Simulation summary

According to PET-OMAD-S (machine-learned potential), a neutral C interstitial in ScAg3Al2 [P63/mmc] (36-atom cell, from the pure elements) has a formation energy of 0.97 eV.